According to PBE, ordered HgTe0.5S0.5 [No. 115] (remark: doubtful: it includes the strain energy of another functional's geometry) has an alloy formation enthalpy from the F-43m parent compounds HgTe and HgS of 30.68 meV per atom. At the PBEsol level, a substitutional Te impurity at the Bi site (Te_Bi) in anti-K2NiF4-type Ca4Bi2O (10% Te doping) shows a calculated width of the largest electronic gap close to EF of 0.849 eV and a calculated energy of the lowest unoccupied state relative to the highest occupied state of 0.000 eV.